Simulation summary

Crystal	Case	Functional	298 K reaction entropy at 1 bar [J/(mol K)]	ΔZPVE from reactants to products [kJ mol⁻¹]
gas-phase oxidative addition Ir(C2H4)(acac) + SiH4 → IrH(C2H4)(SiH3)(acac)	acac: acetylacetonate	ωB97X-D3(BJ)	-151.4	12.9
vapor-phase conversion of TiF4 and Al(CH3)2Cl into TiClF3 and Al(CH3)2F by exchange of ligands	-	ωB97X-D3(BJ)	13.9	-0.2
vapor-phase conversion of MoO2F2 and Si2H6 into MoH(O)2F and SiH3SiH2F by exchange of ligands	-	ωB97X-D3(BJ)	23.7	0.3
vapor-phase conversion of HfI4 and AlH(CH3)2 into HfHI3 and Al(CH3)2I by exchange of ligands	-	ωB97X-D3(BJ)	22.6	1.5